1. Te in R-3, at 0.5 GPa: LDA lowest q = 0 optical phonon frequency ν_opt (minus sign if imaginary) 66.45 cm^-1